Simulation summary

When Mg7Nb2O6N3 (space group P-3m1) is calculated with DFT (r2SCAN), the bulk modulus is 183 GPa.
When RaSnO3 (space group P63/mmc) is calculated with r²SCAN+rVV10, the shear modulus is 83 GPa and the Young's modulus is 208 GPa.